Simulation summary

mBEEF run on NbZr₂TiN₄ in Pmm2 finished: DOS within ~0.2 eV of EF = 0.361 states/eV per atom
HSE06 run on BaTi₂P₂ in I4/mmm finished: DOS within ~0.2 eV of EF = 0.577 states/eV per atom
PBEsol run on Hf₅Ni₃ in P4/mmm finished: DOS within ~0.2 eV of EF = 0.905 states/eV per atom, modulus of rigidity (Hill average) = 53.94 GPa, Young's modulus (Voigt–Reuss–Hill average) = 144.0 GPa, c11 = 233.7 GPa, c12 = 97.56 GPa, c13 = 113.8 GPa
LDA+U run on delafossite PdCoO2 in R-3m finished: DOS within ~0.2 eV of EF = 0.117 states/eV per atom
PBEsol run on Co2Sn2Si in P-3m1 finished: DOS within ~0.2 eV of EF = 0.618 states/eV per atom, intraband plasma frequency ωp (isotropic average) = 4.981 eV, ωp (basal plane) = 5.396 eV, orientationally averaged ρλ figure of merit = 10.87 10⁻¹⁶ Ω m², ρλ perpendicular to the c-axis = 9.697 10⁻¹⁶ Ω m²
PBEsol run on ZrTaNb2N4 in P4mm finished: DOS within ~0.2 eV of EF = 0.425 states/eV per atom, modulus of rigidity (Hill average) = 151.7 GPa, Young's modulus (Voigt–Reuss–Hill average) = 392.9 GPa, c11 = 527.3 GPa, c12 = 282.3 GPa, c13 = 170.9 GPa
rev-vdW-DF2 run on LaZrPd₂ in P4/mmm finished: DOS within ~0.2 eV of EF = 1.031 states/eV per atom
HSE03 run on ScAu₄In in Cmmm, at the lattice parameters of YAu₄In finished: DOS within ~0.2 eV of EF = 0.297 states/eV per atom